## gaseous Ag(NMe2)
ωB97M-V//PBE0-D3(BJ) results
ground-state spin multiplicity: 1

## gaseous CBrI2⁻, anion of: bromodiiodomethyl radical
ωB97M-V//ωB97X-D3(BJ) results
ground-state spin multiplicity: 1

## gaseous IrCp(C4H6), C4H6: butadiene
ωB97M-V//PBE0-D3(BJ) results
ground-state spin multiplicity: 1

## gaseous TiMe2⁺, cation of: dimethyltitanium
ωB97M-V//ωB97X-D3(BJ) results
ground-state spin multiplicity: 2

## gaseous VF4
ωB97M-V//PBE0-D3(BJ) results
ground-state spin multiplicity: 2

## gaseous CH2OMe⁻, rearranged, anion of: methoxymethyl radical
ωB97M-V//ωB97X-D3(BJ) results
ground-state spin multiplicity: 1

## gaseous HfEt3
ωB97M-V//PBE0-D3(BJ) results
ground-state spin multiplicity: 2

## gaseous NiHCl3
ωB97M-V//ωB97X-D3(BJ) results
remark: a species has a lower, rearranged form
ground-state spin multiplicity: 3

## gaseous FeCpH(CO)2⁺, cation of: dicarbonyl(cyclopentadienyl)hydridoiron
ωB97M-V//ωB97X-D3(BJ) results
ground-state spin multiplicity: 2

## gaseous AsOF, name: fluorooxoarsenic
ωB97M-V//ωB97X-D3(BJ) results
ground-state spin multiplicity: 1

## gaseous OsF⁻, anion of: osmium monofluoride
ωB97M-V//ωB97X-D3(BJ) results
ground-state spin multiplicity: 5

## gaseous Fe(CO)⁻, anion of: carbonyliron
ωB97M-V//ωB97X-D3(BJ) results
remark: spin-contaminated
ground-state spin multiplicity: 4

## gaseous RuF(NH2)⁺, cation of: amidofluororuthenium
ωB97M-V//ωB97X-D3(BJ) results
ground-state spin multiplicity: 4

## gaseous PdCpF⁻, anion of: (cyclopentadienyl)fluoropalladium
ωB97M-V//ωB97X-D3(BJ) results
ground-state spin multiplicity: 2

## gaseous Ir(allyl)2⁻, anion of: bis(allyl)iridium
ωB97M-V//ωB97X-D3(BJ) results
ground-state spin multiplicity: 1

## gaseous MoCl5(NCMe), NCMe: acetonitrile
ωB97M-V//PBE0-D3(BJ) results
ground-state spin multiplicity: 2

## gaseous Ru(allyl)Cl(CO)2, name: (allyl)dicarbonylchlororuthenium
ωB97M-V//ωB97X-D3(BJ) results
ground-state spin multiplicity: 1

## gaseous Hf(OH)3⁻, anion of: trihydroxohafnium
ωB97M-V//ωB97X-D3(BJ) results
ground-state spin multiplicity: 1

## gaseous MoF3⁻, anion of: molybdenum trifluoride
ωB97M-V//ωB97X-D3(BJ) results
remark: a ground state's spin is unsure
ground-state spin multiplicity: 5

## gaseous SiCl⁻, anion of: chlorosilylidyne radical
ωB97M-V//ωB97X-D3(BJ) results
ground-state spin multiplicity: 3

## gaseous SnH(OMe)2⁺, cation of: hydridodimethoxotin
ωB97M-V//ωB97X-D3(BJ) results
ground-state spin multiplicity: 1

## gaseous Ru(PF3)4, name: tetrakis(trifluorophosphine)ruthenium
ωB97M-V//ωB97X-D3(BJ) results
ground-state spin multiplicity: 1

## gaseous Mo(CO)3(NH3), name: amminetricarbonylmolybdenum
ωB97M-V//ωB97X-D3(BJ) results
ground-state spin multiplicity: 1

## gaseous PtMe(cod)⁺, cation of: (1,5-cyclooctadiene)(methyl)platinum
ωB97M-V//ωB97X-D3(BJ) results
ground-state spin multiplicity: 1

## gaseous RuH4, name: ruthenium tetrahydride
ωB97M-V//ωB97X-D3(BJ) results
ground-state spin multiplicity: 1

## gaseous TaCl2I⁻, anion of: dichloroiodotantalum
ωB97M-V//ωB97X-D3(BJ) results
ground-state spin multiplicity: 4

## gaseous BClBr⁻, anion of: bromochloroboron
ωB97M-V//ωB97X-D3(BJ) results
ground-state spin multiplicity: 1

## gaseous Se(OEt)⁺, cation of: ethoxoselenium
ωB97M-V//ωB97X-D3(BJ) results
ground-state spin multiplicity: 3

## gaseous FeBr(CO)4⁻, anion of: bromotetracarbonyliron
ωB97M-V//ωB97X-D3(BJ) results
ground-state spin multiplicity: 1

## gaseous InMe(acac)⁺, cation of: (acetylacetonato)(methyl)indium
ωB97M-V//ωB97X-D3(BJ) results
ground-state spin multiplicity: 1

## gaseous V(SH)4
ωB97M-V//PBE0-D3(BJ) results
ground-state spin multiplicity: 2

## gaseous MoCp(OH)2⁻, anion of: (cyclopentadienyl)dihydroxomolybdenum
ωB97M-V//ωB97X-D3(BJ) results
ground-state spin multiplicity: 3